Simulation summary

At the RPBE + transition-state theory with r²SCAN vibrations level, Al$_{3}$Hf in I4/mmm, no. 139 (stoichiometric crystal, D022 structure) (remark: the same calculation in r2SCAN missed its lab check on diffusion in compounds; a lower path may exist) shows a diffusion activation energy Q in the c direction at 300 °C for net transport of entire formula units (not tracer diffusion) of 4.24 eV, a log10 of the mass-transport (not tracer) diffusion coefficient of whole formula units in cm²/s at 100 °C along the c axis of -57.0, a log10 of the mass-transport (not tracer) diffusion coefficient of whole formula units in cm²/s at 300 °C along the c axis of -37.1 and a log10 of the mass-transport (not tracer) diffusion coefficient of whole formula units in cm²/s at 400 °C along the c axis of -31.6. At the r²SCAN + transition-state theory with r²SCAN vibrations level, WSi2 in I4/mmm (0.2 at.% excess Si) (remark: this method missed its lab check on diffusion in compounds; a lower path may exist; may not be converged with the cell's size) shows a local Arrhenius slope −k$_{B}$ ∂ln D/∂(1/T) at 300 °C for net-transport, non-tracer D of whole formula units within the basal plane of 5.45 eV, a log10[D$_{f}$.u. (cm² s⁻¹)] for net mass transport, not tracer diffusion, at 100 °C, ⊥ c of -76.5, a log10[D$_{f}$.u. (cm² s⁻¹)] for net mass transport, not tracer diffusion, at 300 °C, ⊥ c of -50.8, a log10[D$_{f}$.u. (cm² s⁻¹)] for net mass transport, not tracer diffusion, at 400 °C, ⊥ c of -43.7, an in-plane (basal) D$_{0}$ of the net-transport diffusivity of complete formula units, not tracer of 0.001 cm²/s and a basal-plane activation volume for net diffusive transport of whole formula units (not tracer diffusion) of -0.24 atomic volumes.